Calculated properties

- CsSrVI6 (space group C2): r2SCAN+U+rVV10 first-neighbor distance r(V–I) 2.79 angstrom, first-neighbor distance r(Sr–I) 3.25 angstrom, first-neighbor distance r(Cs–I) 3.74 angstrom
- cadmium diphosphate (space group P-1): r2SCAN first-neighbor distance r(P–O) 1.51 angstrom, first-neighbor distance r(Cd–O) 2.23 angstrom